With r2SCAN meta-GGA, we obtain for CaZnGa2O5 in No. 63 a cell volume per atom of 10.3 A^3/atom.

With HSE06, with the vacuum from r²SCAN+rVV10, we obtain for a (110)-oriented Tl3TaTe4 surface in No. 217 an ionisation energy (IE) of the most stable crystal face calculated with HSE06 of 5.20 eV and a depth of the HSE06 conduction band minimum below the vacuum level of 3.25 eV.